Simulation summary

- amorphous ternary oxide containing gallium and zinc in a mole ratio of 1 to 1, O atom (bonded to 3 Ga; 2.82 Å from the defect) at interstitial H (charge -1; as a hydroxyl; nearest metals Zn at 2.4 Å, Zn at 2.5 Å, Ga at 2.6 Å, Zn at 2.7 Å and Ga at 2.9 Å): DFT-r2SCAN (remark: not checked against measurements; a learned potential made the glass; metals trap two of the electrons; without the cell's charged background, about 0.2 eV higher per unit of positive charge; with the core hole its sign may differ) O 1s binding energy shift in the initial-state approximation, relative to the O mean in the pristine film 0.15 eV, initial-state O 1s core-level binding energy shift relative to the same atom in the defect-free structure -0.60 eV
- amorphous ternary oxide containing indium and gallium in a mole ratio of 1 to 2, O atom (bonded to 1 In and 2 Ga; 3.89 Å from the defect) at interstitial H (charge +1; as a hydroxyl; nearest metals Ga at 2.6 Å, Ga at 2.6 Å, Ga at 2.7 Å, Ga at 3.1 Å and In at 3.3 Å): DFT-r2SCAN (remark: not checked against measurements; a learned potential made the glass; includes a lasting rearrangement of the glass; without the cell's charged background, about 0.2 eV higher per unit of positive charge; with the core hole its sign may differ) O 1s binding energy shift in the initial-state approximation, relative to the O mean in the pristine film 0.22 eV, initial-state O 1s core-level binding energy shift relative to the same atom in the defect-free structure 0.00 eV
- amorphous ternary oxide containing indium and zinc in a mole ratio of 5 to 1, O atom (bonded to 3 In; to 4 In without the defect; 3.02 Å from the defect) at an O vacancy holding one H (charge -1; as H on metal; the missing O was bonded to 3 In; nearest metals In at 1.9 Å, In at 2.0 Å, In at 3.4 Å, In at 3.5 Å and Zn at 3.5 Å): DFT-r2SCAN (remark: not checked against measurements; a learned potential made the glass; it may ionize in a larger cell; metals trap two of the electrons, and in HSE06 such forms are almost never as stable as charge +1; without the cell's charged background, about 0.2 eV higher per unit of positive charge; with the core hole its sign may differ) O 1s binding energy shift in the initial-state approximation, relative to the O mean in the pristine film -0.70 eV, initial-state O 1s core-level binding energy shift relative to the same atom in the defect-free structure -0.53 eV
- amorphous mixed oxide of indium, gallium and zinc in the atomic proportions 3:2:1, O atom (bonded to 1 In and 2 Ga; to 2 In and 2 Ga without the defect; 2.63 Å from the defect) at interstitial H (charge +1; as a hydroxyl; nearest metals Ga at 2.4 Å, Zn at 2.4 Å, Zn at 2.6 Å, In at 2.6 Å and In at 2.7 Å): DFT-r2SCAN (remark: not checked against measurements; a learned potential made the glass; without the cell's charged background, about 0.2 eV higher per unit of positive charge; with the core hole its sign may differ) O 1s binding energy shift in the initial-state approximation, relative to the O mean in the pristine film 0.07 eV, initial-state O 1s core-level binding energy shift relative to the same atom in the defect-free structure -0.28 eV
- amorphous mixed oxide of indium, gallium and zinc in the atomic proportions 1:4:1, O atom (bonded to 2 Ga and 1 Zn; 3.20 Å from the defect) at interstitial H (charge +1; as a hydroxyl; nearest metals Zn at 2.4 Å, In at 2.7 Å, In at 2.8 Å, Zn at 2.9 Å and Ga at 3.2 Å): DFT-r2SCAN (remark: not checked against measurements; a learned potential made the glass; without the cell's charged background, about 0.2 eV higher per unit of positive charge; with the core hole its sign may differ) O 1s binding energy shift in the initial-state approximation, relative to the O mean in the pristine film 0.34 eV, initial-state O 1s core-level binding energy shift relative to the same atom in the defect-free structure 0.11 eV
- amorphous mixed oxide of indium, gallium and zinc in the atomic proportions 2:1:3, O atom (bonded to 2 In and 1 Ga; 2.83 Å from the defect) at an O vacancy with two H 3.6 and 3.9 Å away (charge +2; as one H on metal and a hydroxyl; the missing O was bonded to 1 In and 3 Zn; the metals nearest to the vacant site are Zn at 1.7 Å, Zn at 2.2 Å, Zn at 2.2 Å, In at 2.5 Å and Zn at 3.0 Å): DFT-r2SCAN (remark: not checked against measurements; a learned potential made the glass; without the cell's charged background, about 0.2 eV higher per unit of positive charge; with the core hole its sign may differ) O 1s binding energy shift in the initial-state approximation, relative to the O mean in the pristine film 0.19 eV, initial-state O 1s core-level binding energy shift relative to the same atom in the defect-free structure 0.13 eV
- amorphous ternary oxide containing indium and zinc in a mole ratio of 1 to 3, O atom (neighbours Zn at 1.95 Å (which has 4 O), Zn at 2.03 Å (5 O), Zn at 2.11 Å (4 O), In at 2.19 Å (5 O); 1.75 Å from the defect) at an O vacancy (charge +2; the missing O was bonded to 1 In and 2 Zn; nearest metals Zn at 2.2 Å, In at 2.2 Å, Zn at 2.2 Å, Zn at 2.5 Å and Zn at 2.8 Å): DFT-r2SCAN (remark: not checked against measurements; a learned potential made the glass; without the cell's charged background, about 0.2 eV higher per unit of positive charge; with the core hole its sign may differ) O 1s binding energy shift in the initial-state approximation, relative to the O mean in the pristine film 0.26 eV, initial-state O 1s core-level binding energy shift relative to the same atom in the defect-free structure 0.85 eV
- amorphous Ga-Zn oxide (Ga:Zn = 1:5), O atom (neighbours Ga at 1.83 Å (which has 4 O), Zn at 1.90 Å (4 O), Zn at 2.09 Å (3 O); 2.58 Å from the defect) at an O vacancy with one H 2.1 Å away (charge -1; as H on metal; the missing O was bonded to 1 Ga and 2 Zn; the metals nearest to the vacant site are Ga at 1.4 Å, Zn at 1.7 Å, Zn at 1.7 Å, Zn at 2.9 Å and Ga at 3.2 Å): DFT-r2SCAN (remark: not checked against measurements; a learned potential made the glass; metals trap two of the electrons, and in HSE06 such forms are almost never as stable as charge +1; without the cell's charged background, about 0.2 eV higher per unit of positive charge; with the core hole its sign may differ) O 1s binding energy shift in the initial-state approximation, relative to the O mean in the pristine film -0.54 eV, initial-state O 1s core-level binding energy shift relative to the same atom in the defect-free structure -0.54 eV
- amorphous In-Ga-Zn oxide (In:Ga:Zn = 1:1:2), O atom (bonded to 1 In, 1 Ga and 2 Zn; 2.63 Å from the defect) at an O vacancy holding one H (charge -1; as H on metal; the missing O was bonded to 1 Ga and 2 Zn; nearest metals Zn at 1.6 Å, Ga at 1.7 Å, Zn at 2.1 Å, Zn at 3.2 Å and Ga at 3.3 Å): DFT-r2SCAN (remark: not checked against measurements; a learned potential made the glass; it may ionize in a larger cell; metals trap two of the electrons, and in HSE06 such forms are almost never as stable as charge +1; without the cell's charged background, about 0.2 eV higher per unit of positive charge; with the core hole its sign may differ) O 1s binding energy shift in the initial-state approximation, relative to the O mean in the pristine film -0.33 eV, initial-state O 1s core-level binding energy shift relative to the same atom in the defect-free structure -0.23 eV
- amorphous ternary oxide containing indium and zinc in a mole ratio of 2 to 1, O atom (neighbours Zn at 2.04 Å (which has 4 O), In at 2.12 Å (5 O), In at 2.31 Å (5 O); 2.66 Å from the defect) at interstitial H (charge -1; as H on metal; nearest metals In at 1.9 Å, In at 2.0 Å, In at 2.2 Å, In at 3.0 Å and Zn at 3.3 Å): DFT-r2SCAN (remark: not checked against measurements; a learned potential made the glass; usually not the lowest form at this charge; includes a lasting rearrangement of the glass; without the cell's charged background, about 0.2 eV higher per unit of positive charge; with the core hole its sign may differ) O 1s binding energy shift in the initial-state approximation, relative to the O mean in the pristine film -0.57 eV, initial-state O 1s core-level binding energy shift relative to the same atom in the defect-free structure -0.76 eV
- amorphous ternary oxide containing gallium and zinc in a mole ratio of 5 to 1, O atom (bonded to 2 Ga and 2 Zn; 2.82 Å from the defect) at interstitial H (charge -1; as a hydroxyl; nearest metals Ga at 2.4 Å, Zn at 2.5 Å, Zn at 2.5 Å, Ga at 2.6 Å and Ga at 2.7 Å): DFT-r2SCAN (remark: not checked against measurements; a learned potential made the glass; metals trap two of the electrons; includes a lasting rearrangement of the glass; without the cell's charged background, about 0.2 eV higher per unit of positive charge; with the core hole its sign may differ) O 1s binding energy shift in the initial-state approximation, relative to the O mean in the pristine film 0.23 eV, initial-state O 1s core-level binding energy shift relative to the same atom in the defect-free structure -0.01 eV
- amorphous ternary oxide containing indium and gallium in a mole ratio of 1 to 5, O atom (bonded to 3 Ga; 2.85 Å from the defect) at interstitial H (charge -1; as a hydroxyl; nearest metals Ga at 2.6 Å, Ga at 2.6 Å, Ga at 2.8 Å, Ga at 2.8 Å and In at 3.0 Å): DFT-r2SCAN (remark: not checked against measurements; a learned potential made the glass; the structure isn't a minimum in HSE06; metals trap two of the electrons, and in HSE06 such forms are almost never as stable as charge +1; includes a lasting rearrangement of the glass; without the cell's charged background, about 0.2 eV higher per unit of positive charge; with the core hole its sign may differ) O 1s binding energy shift in the initial-state approximation, relative to the O mean in the pristine film 0.64 eV, initial-state O 1s core-level binding energy shift relative to the same atom in the defect-free structure -0.11 eV
- amorphous ternary oxide containing indium and gallium in a mole ratio of 2 to 1, O atom (bonded to 3 In and 1 Ga; 2.95 Å from the defect) at an O vacancy holding one H (charge -1; as H on metal; the missing O was bonded to 4 In; nearest metals In at 2.0 Å, In at 2.2 Å, In at 2.4 Å, In at 2.6 Å and Ga at 3.4 Å): DFT-r2SCAN (remark: not checked against measurements; a learned potential made the glass; it may ionize in a larger cell; metals trap two of the electrons, and in HSE06 such forms are almost never as stable as charge +1; includes a lasting rearrangement of the glass; without the cell's charged background, about 0.2 eV higher per unit of positive charge; with the core hole its sign may differ) O 1s binding energy shift in the initial-state approximation, relative to the O mean in the pristine film 0.32 eV, initial-state O 1s core-level binding energy shift relative to the same atom in the defect-free structure 0.05 eV
- amorphous mixed oxide of indium, gallium and zinc in the atomic proportions 4:1:1, O atom (bonded to 5 In; 2.71 Å from the defect) at interstitial H (charge -1; as H on metal; nearest metals Ga at 1.6 Å, In at 2.0 Å, In at 3.1 Å, In at 3.3 Å and In at 3.4 Å): DFT-r2SCAN (remark: not checked against measurements; a learned potential made the glass; usually not the lowest form at this charge; includes a lasting rearrangement of the glass; without the cell's charged background, about 0.2 eV higher per unit of positive charge; with the core hole its sign may differ) O 1s binding energy shift in the initial-state approximation, relative to the O mean in the pristine film 0.25 eV, initial-state O 1s core-level binding energy shift relative to the same atom in the defect-free structure 0.11 eV
- amorphous ternary oxide containing gallium and zinc in a mole ratio of 2 to 1, O atom (bonded to 2 Ga and 1 Zn; 2.77 Å from the defect) at interstitial H (charge +1; as a hydroxyl; nearest metals Zn at 2.3 Å, Ga at 2.4 Å, Zn at 2.5 Å, Ga at 2.7 Å and Ga at 3.2 Å): DFT-r2SCAN (remark: not checked against measurements; a learned potential made the glass; includes a lasting rearrangement of the glass; without the cell's charged background, about 0.2 eV higher per unit of positive charge; with the core hole its sign may differ) O 1s binding energy shift in the initial-state approximation, relative to the O mean in the pristine film 0.39 eV, initial-state O 1s core-level binding energy shift relative to the same atom in the defect-free structure -0.05 eV
- amorphous In-Zn oxide (In:Zn = 1:2), O atom (bonded to 4 In; 3.10 Å from the defect) at an O vacancy holding one H (charge -1; as H on metal; the missing O was bonded to 3 In and 1 Zn; nearest metals In at 2.2 Å, In at 2.2 Å, Zn at 2.3 Å, In at 2.3 Å and In at 3.1 Å): DFT-r2SCAN (remark: not checked against measurements; a learned potential made the glass; it may ionize in a larger cell; metals trap two of the electrons, and in HSE06 such forms are almost never as stable as charge +1; without the cell's charged background, about 0.2 eV higher per unit of positive charge; with the core hole its sign may differ) O 1s binding energy shift in the initial-state approximation, relative to the O mean in the pristine film -0.34 eV, initial-state O 1s core-level binding energy shift relative to the same atom in the defect-free structure 0.11 eV
- amorphous mixed oxide of indium, gallium and zinc in the atomic proportions 2:3:1, O atom (bonded to 1 In and 2 Ga; 2.69 Å from the defect) at interstitial H (charge -1; as H on metal; nearest metals In at 1.9 Å, In at 1.9 Å, In at 2.8 Å, Ga at 3.0 Å and Ga at 3.1 Å): DFT-r2SCAN (remark: not checked against measurements; a learned potential made the glass; usually not the lowest form at this charge; includes a lasting rearrangement of the glass; without the cell's charged background, about 0.2 eV higher per unit of positive charge; with the core hole its sign may differ) O 1s binding energy shift in the initial-state approximation, relative to the O mean in the pristine film 0.21 eV, initial-state O 1s core-level binding energy shift relative to the same atom in the defect-free structure 0.13 eV
- amorphous ternary oxide containing indium and gallium in a mole ratio of 3 to 1, O atom (bonded to 1 In and 2 Ga; 3.21 Å from the defect) at an O vacancy (charge 0; the missing O was bonded to 3 In; nearest metals In at 1.6 Å, In at 2.2 Å, In at 2.6 Å, In at 2.8 Å and Ga at 3.0 Å): DFT-r2SCAN (remark: not checked against measurements; a learned potential made the glass; with the core hole its sign may differ) O 1s binding energy shift in the initial-state approximation, relative to the O mean in the pristine film 0.33 eV, initial-state O 1s core-level binding energy shift relative to the same atom in the defect-free structure -0.28 eV
- amorphous In-Ga-Zn oxide (In:Ga:Zn = 1:2:1), O atom (bonded to 2 Ga and 2 Zn; 3.50 Å from the defect) at an O vacancy (charge +2; the missing O was bonded to 2 Ga and 1 Zn; nearest metals Ga at 2.5 Å, Zn at 2.7 Å, Ga at 2.7 Å, Ga at 2.9 Å and Ga at 3.1 Å): DFT-r2SCAN (remark: not checked against measurements; a learned potential made the glass; without the cell's charged background, about 0.2 eV higher per unit of positive charge; with the core hole its sign may differ) O 1s binding energy shift in the initial-state approximation, relative to the O mean in the pristine film 1.05 eV, initial-state O 1s core-level binding energy shift relative to the same atom in the defect-free structure 0.24 eV
- amorphous ternary oxide containing gallium and zinc in a mole ratio of 1 to 2, O atom (bonded to 1 Ga and 2 Zn; 3.38 Å from the defect) at interstitial H (charge -1; as H on metal; nearest metals Zn at 1.7 Å, Zn at 1.7 Å, Zn at 2.6 Å, Ga at 2.7 Å and Zn at 2.7 Å): DFT-r2SCAN (remark: not checked against measurements; a learned potential made the glass; usually not the lowest form at this charge; without the cell's charged background, about 0.2 eV higher per unit of positive charge; with the core hole its sign may differ) O 1s binding energy shift in the initial-state approximation, relative to the O mean in the pristine film -0.16 eV, initial-state O 1s core-level binding energy shift relative to the same atom in the defect-free structure 0.17 eV
- amorphous InGaZnO4 (a-InGaZnO4), O atom (bonded to 1 In, 1 Ga and 2 Zn; 3.46 Å from the defect) at an O vacancy with one H 4.2 Å away (charge -1; as H on metal; the missing O was bonded to 2 In, 1 Ga and 1 Zn; the metals nearest to the vacant site are In at 1.6 Å, In at 2.0 Å, Zn at 2.2 Å, Ga at 3.3 Å and Ga at 3.4 Å): DFT-r2SCAN (remark: not checked against measurements; a learned potential made the glass; metals trap two of the electrons, and in HSE06 such forms are almost never as stable as charge +1; without the cell's charged background, about 0.2 eV higher per unit of positive charge; with the core hole its sign may differ) O 1s binding energy shift in the initial-state approximation, relative to the O mean in the pristine film 0.00 eV, initial-state O 1s core-level binding energy shift relative to the same atom in the defect-free structure -0.04 eV
- amorphous mixed oxide of indium, gallium and zinc in the atomic proportions 1:1:4, O atom (bonded to 4 Zn; 3.07 Å from the defect) at an O vacancy holding one H (charge -1; as H on metal; the missing O was bonded to 1 Ga and 2 Zn; nearest metals Zn at 1.4 Å, Ga at 1.8 Å, Zn at 2.0 Å, Zn at 3.4 Å and In at 3.6 Å): DFT-r2SCAN (remark: not checked against measurements; a learned potential made the glass; it may ionize in a larger cell; metals trap two of the electrons, and in HSE06 such forms are almost never as stable as charge +1; without the cell's charged background, about 0.2 eV higher per unit of positive charge; with the core hole its sign may differ) O 1s binding energy shift in the initial-state approximation, relative to the O mean in the pristine film -0.72 eV, initial-state O 1s core-level binding energy shift relative to the same atom in the defect-free structure -0.13 eV
- amorphous In-Zn oxide (In:Zn = 1:1), O atom (bonded to 1 In and 3 Zn; 3.58 Å from the defect) at an O vacancy holding one H (charge -1; as H on metal; the missing O was bonded to 1 In and 2 Zn; nearest metals Zn at 1.7 Å, Zn at 1.9 Å, In at 2.1 Å, Zn at 3.3 Å and Zn at 3.5 Å): DFT-r2SCAN (remark: not checked against measurements; a learned potential made the glass; it may ionize in a larger cell; metals trap two of the electrons, and in HSE06 such forms are almost never as stable as charge +1; without the cell's charged background, about 0.2 eV higher per unit of positive charge; with the core hole its sign may differ) O 1s binding energy shift in the initial-state approximation, relative to the O mean in the pristine film -0.22 eV, initial-state O 1s core-level binding energy shift relative to the same atom in the defect-free structure -0.33 eV
- amorphous Ga2O3 (a-Ga2O3), O atom (bonded to 4 Ga; 2.90 Å from the defect) at an O vacancy (charge +2; the missing O was bonded to 3 Ga; nearest metals Ga at 1.6 Å, Ga at 2.1 Å, Ga at 2.2 Å, Ga at 3.1 Å and Ga at 3.3 Å): DFT-r2SCAN (remark: not checked against measurements; a learned potential made the glass; includes a lasting rearrangement of the glass; without the cell's charged background, about 0.2 eV higher per unit of positive charge; with the core hole its sign may differ) O 1s binding energy shift in the initial-state approximation, relative to the O mean in the pristine film 0.38 eV, initial-state O 1s core-level binding energy shift relative to the same atom in the defect-free structure 0.16 eV